DFT results

DFT-r2SCAN predicts that Ge2O8SiSn (P-4) has a lowest zone-centre optic mode frequency (negative when imaginary) of 32.02 1/cm, an average high-frequency dielectric constant of 2.567, a mean long-wavelength refractive index of 1.602 and an extraordinary minus ordinary refractive index of 0.034.
DFT-PBEsol predicts that Al5GaN4P2 (P3m1) (1.5 GPa) has a lowest zone-centre optic mode frequency (negative when imaginary) of 58.96 1/cm.
MACE-MPA-0 (machine-learned potential) predicts that Ag2I4Te (I4/m) (+1.6% (100) biaxial strain, out-of-plane dimension fixed) has a lowest zone-centre optic mode frequency (negative when imaginary) of 30.24 1/cm.
DFT-HSE06 predicts that CdMgS2Se2Zn2 (C2) has a lowest zone-centre optic mode frequency (negative when imaginary) of 68.96 1/cm.
r2SCAN+D3(BJ) gives InSnO3 (P-31m) a lowest zone-centre optic mode frequency (negative when imaginary) of 100.9 1/cm.
r2SCAN+D3(BJ) predicts that PS3Zn (C2/m) has a lowest zone-centre optic mode frequency (negative when imaginary) of 56.89 1/cm.
PET-OMAD-S+D3(BJ) (machine-learned potential) gives NbSe2Cl2 (C2/m) (remark: doubtful: it relaxed to a cell whose proportions differ from the given one's by over 8%) a lowest zone-centre optic mode frequency (negative when imaginary) of 86.91 1/cm.
DFT-PBEsol predicts that CrPtS2 (R-3m) has a lowest zone-centre optic mode frequency (negative when imaginary) of 100.2 1/cm.